Computed values

When Ir on Ru's site in RuSi [Pm-3m] is calculated with r²SCAN, the Bader charge of Ir is -1.32 e, the magnetic moment of Ir is 0 μB, the relaxation volume is 1.7 Å³, the shortest Ir-Si distance is 2.56 Å and the shortest Ir-Ru distance is 2.90 Å.

We ran r²SCAN on vacancy-assisted Ir migration in diniobium nitride [P-31m, No. 162] (on the Nb sublattice, in a pair with one Nb vacancy) and found that its Bader charge of Ir (in the lowest state) is -0.48 e, its magnetic moment of Ir (in the lowest state) is 0 μB, its relaxation volume (in the lowest state) is -6.4 Å³ and its shortest Ir-N distance (in the lowest state) is 2.07 Å.

When an additional iridium atom in the amorphous La2Si2O7 matrix (q = +1 e, averaged over the simulation cells) is calculated with r²SCAN (remark: a learned potential made the glass), the Bader charge of Ir (at the start of migration) is 0.47 e, the net spin moment (at the start of migration) is 0.0 μB, the distance from Ir to its nearest atom (at the start of migration) is 2.04 Å and the strain energy of the glass (at the start of migration) is 1.56 eV.

When vacancy-assisted Ir migration in nickel monoaluminide [Pm-3m, No. 221] (Ir substituting for Al together with an Al vacancy as the initial state, whose lowest-energy solute-vacancy complex places Ir on an Ni site) is calculated with r²SCAN, the Bader charge of Ir (in the lowest state) is -2.87 e, the magnetic moment of Ir (in the lowest state) is 0 μB, the relaxation volume (in the lowest state) is -4.8 Å³, the shortest Ir-Al distance (in the lowest state) is 2.48 Å and the shortest Ir-Ni distance (in the lowest state) is 2.57 Å.

When a surface Ir atom (bonded to 9 Ir, and to N and Ti of the adsorbate; 0.2 Å above the adsorbate-free surface's top heavy atom) beside the adsorbed product of the step Ti(NMe2)3* → Ti(NMe2)2* + NMe2* (earlier: Ti(NMe2)4 dissociates at its bond to NMe2) on clean (111) surface of iridium (θ = 0.98 nm⁻²) is calculated with r2SCAN on r2SCAN+rVV10 geometries (remark: the product may have lower forms), the Bader charge of Ir (ground state) is 0.04 e and the Bader charge of Ir (with the core hole, counting its charge) is -0.11 e.